DFT results

We ran DFT (PBEsol) on hexagonal KLiS [P6_3/mmc, No. 194] and found that its energy of formation is -1.21 eV per atom.
We ran DFT (PBEsol) on tetragonal Mg2NSnY [P4/mmm, No. 123] and found that its energy of formation is -0.86 eV per atom.
We ran vdW-DF2 on tetragonal InIr3V2 [P4/mmm, No. 123] and found that its energy of formation is -0.33 eV per atom.
We ran MS-B86bl on cubic Al3Ca [Fm-3m, No. 225] and found that its energy of formation is 0.08 eV per atom.
When monoclinic Ga3InSSe2Te [Cm, No. 8] is calculated with HSE06+D3(BJ), the energy of formation is -0.59 eV per atom.
We ran SG4 on trigonal CaI6RbSb [P312, No. 149] and found that its energy of formation is -1.13 eV per atom.
When tetragonal AlRh2W [P4/mmm, No. 123] is calculated with r2SCAN meta-GGA, the energy of formation is -0.64 eV per atom.
When monoclinic Mo2O8Zr [C2/m, No. 12] is calculated with HSE06+D3(BJ), the energy of formation is -2.33 eV per atom.
We ran optB86b-vdW on hexagonal AgAl2B6 [P6/mmm, No. 191] and found that its energy of formation is 0.19 eV per atom.
We ran r2SCAN meta-GGA on SnGeHfO6 [P312] and found that its energy of formation is -2.34 eV per atom.
We ran DFT (PBEsol) on tetragonal GeSe4Si3Ti4 [I-42m, No. 121] and found that its energy of formation is -0.94 eV per atom.
We ran PET-OMAD-S (machine-learned potential) on orthorhombic InLa2Si2 [Immm, No. 71] and found that its energy of formation is -0.66 eV per atom.
We ran r2SCAN+rVV10 on cubic NiSiTa [F-43m, No. 216] and found that its energy of formation is -0.36 eV per atom.
We ran DFT (PBEsol) on tetragonal CHf2N3Ti2 [P4mm, No. 99] and found that its energy of formation is -1.67 eV per atom.
When cubic AsAu2 [Fm-3m, No. 225] is calculated with HSE06 hybrid DFT, the energy of formation is 0.20 eV per atom.
We ran r2SCAN meta-GGA on orthorhombic OScSe [Cmce, No. 64] and found that its energy of formation is -2.53 eV per atom.
We ran DFT-LDA on monoclinic CsI3Pd [C2/m, No. 12] and found that its energy of formation is -1.06 eV per atom.
When tetragonal AgIn3La [I4mm, No. 107] is calculated with DFT (PBEsol), the energy of formation is -0.40 eV per atom.
We ran TM on tetragonal MgN2Ta [I4_1/amd, No. 141] and found that its energy of formation is -1.19 eV per atom.
We ran WC on tetragonal IrMoV2 [P4/mmm, No. 123] (remark: doubtful: it includes the strain energy of another functional's geometry) and found that its energy of formation is -0.31 eV per atom.
We ran AM05 on SiGe3C4 [Pm] (remark: doubtful: it includes the strain energy of another functional's geometry) and found that its energy of formation is 0.82 eV per atom.
We ran r2SCAN+D3(BJ)-ATM+SOC on tetragonal CN2Nb4 [I-4m2, No. 119] and found that its energy of formation is -0.99 eV per atom.
We ran BEEF-vdW on rhombohedral Cl6NaV [R-3, No. 148] and found that its energy of formation is -1.28 eV per atom.
We ran DFT-LDA on monoclinic Hf2S2Se4Zr [C2/m, No. 12] (remark: doubtful: it includes the strain energy of another functional's geometry) and found that its energy of formation is -1.45 eV per atom.
We ran MS0 on orthorhombic CaS4Sr3 [Cmmm, No. 65] and found that its energy of formation is -2.35 eV per atom.
When cubic LiNi2Sb [Fm-3m, No. 225] is calculated with DFT (PBEsol), the energy of formation is -0.32 eV per atom.
When monoclinic AsBa3ISe2Sr [Pm, No. 6] is calculated with HSE06 hybrid DFT, the energy of formation is -1.92 eV per atom.
We ran RPA@r2SCAN on half-Heusler AsHfRh [F-43m, No. 216] and found that its energy of formation is -1.01 eV per atom.
We ran HSE06 hybrid DFT on Ta2Nb2Au [C2/m] and found that its energy of formation is -0.05 eV per atom.
When ZrTe2S6 [C2/m] is calculated with HSE06+D3(BJ), the energy of formation is -0.60 eV per atom.
We ran TPSS on PbSn5Te6 [C2/m] (remark: doubtful: it includes the strain energy of another functional's geometry) and found that its energy of formation is -0.33 eV per atom.
When trigonal CGa2NTi4 [P-3m1, No. 164] is calculated with LAK (remark: doubtful: it includes the strain energy of another functional's geometry), the energy of formation is -1.02 eV per atom.